We ran r2SCAN meta-GGA on Sc6Ge2SeS3 (C2/m) and found that its unscreened Drude plasma energy is 3.80 eV, its lowest principal unscreened plasma frequency is 3.38 eV, its lowest bulk plasmon energy is 18.05 eV, its solar absorptance of an opaque sample is 57 %, its T_vis of a 10 nm film is 38 % and its width of the hyperbolic region is 0.00 eV.
We ran r2SCAN meta-GGA on Au2ZrGe (P4/mmm) and found that its unscreened Drude plasma energy is 3.74 eV, its lowest principal unscreened plasma frequency is 3.02 eV, its lowest bulk plasmon energy is 13.25 eV, its Q_LSP (−ε′/ε″) at 633 nm is 0.00, its solar absorptance of an opaque sample is 40 % and its T_vis of a 10 nm film is 18 %.
We ran r2SCAN meta-GGA on PdRh3La4 (Pmm2) and found that its unscreened Drude plasma energy is 3.70 eV, its lowest principal unscreened plasma frequency is 3.51 eV, its lowest bulk plasmon energy is 10.70 eV, its solar absorptance of an opaque sample is 43 %, its T_vis of a 10 nm film is 19 % and its width of the hyperbolic region is 0.00 eV.
We ran r2SCAN meta-GGA on Pt2Li (Fd-3m) and found that its unscreened Drude plasma energy is 5.74 eV, its lowest bulk plasmon energy is 15.15 eV, its Q_LSP (−ε′/ε″) at 633 nm is 0.74, its solar absorptance of an opaque sample is 29 %, its T_vis of a 10 nm film is 20 % and its mean ε2 over 800–2500 nm (interband only, no Drude term) is 41.
We ran r2SCAN meta-GGA on PdCa2SrN (P4/mmm) and found that its unscreened Drude plasma energy is 3.56 eV, its lowest principal unscreened plasma frequency is 3.50 eV, its lowest bulk plasmon energy is 1.22 eV, its transparency window width above the plasmon energy is 0.00 eV, its solar absorptance of an opaque sample is 59 % and its T_vis of a 10 nm film is 40 %.
When Zn4LaCa3 (P4/mmm) is calculated with r2SCAN meta-GGA, the unscreened Drude plasma energy is 4.23 eV, the lowest principal unscreened plasma frequency is 3.17 eV, the lowest bulk plasmon energy is 11.54 eV, the Q_LSP (−ε′/ε″) at 633 nm is 0.49, the solar absorptance of an opaque sample is 33 % and the T_vis of a 10 nm film is 34 %.
We ran r2SCAN meta-GGA on Hf3C2S (P63/mmc) and found that its unscreened Drude plasma energy is 3.22 eV, its lowest principal unscreened plasma frequency is 2.58 eV, its lowest bulk plasmon energy is 21.27 eV, its solar absorptance of an opaque sample is 48 %, its T_vis of a 10 nm film is 31 % and its width of the hyperbolic region is 0.00 eV.
We ran r2SCAN meta-GGA on Hf4C2SbTe (P-6m2) and found that its unscreened Drude plasma energy is 3.82 eV, its lowest principal unscreened plasma frequency is 2.72 eV, its lowest bulk plasmon energy is 19.43 eV, its Q_LSP (−ε′/ε″) at 633 nm is 0.15, its solar absorptance of an opaque sample is 46 % and its T_vis of a 10 nm film is 35 %.
We ran r2SCAN meta-GGA on InZn3Ba4 (I4/mmm) and found that its unscreened Drude plasma energy is 3.67 eV, its lowest bulk plasmon energy is 3.56 eV, its transparency window width above the plasmon energy is 0.00 eV, its Q_LSP (−ε′/ε″) at 633 nm is 0.50, its solar absorptance of an opaque sample is 36 % and its T_vis of a 10 nm film is 35 %.
We ran r2SCAN meta-GGA on Al2Au2Pd (Cmc21) and found that its unscreened Drude plasma energy is 5.84 eV, its lowest principal unscreened plasma frequency is 4.50 eV, its lowest bulk plasmon energy is 15.37 eV, its Q_LSP (−ε′/ε″) at 633 nm is 0.25, its solar absorptance of an opaque sample is 34 % and its T_vis of a 10 nm film is 25 %.
When Au2V4CN (P-3m1) is calculated with r2SCAN meta-GGA, the unscreened Drude plasma energy is 3.57 eV, the lowest principal unscreened plasma frequency is 3.23 eV, the lowest bulk plasmon energy is 12.08 eV, the solar absorptance of an opaque sample is 39 %, the T_vis of a 10 nm film is 15 % and the width of the hyperbolic region is 0.00 eV.
We ran r2SCAN meta-GGA on Y2NiAg3 (Pmm2) and found that its unscreened Drude plasma energy is 4.62 eV, its lowest principal unscreened plasma frequency is 3.70 eV, its lowest bulk plasmon energy is 10.60 eV, its Q_LSP (−ε′/ε″) at 633 nm is 0.64, its solar absorptance of an opaque sample is 34 % and its T_vis of a 10 nm film is 33 %.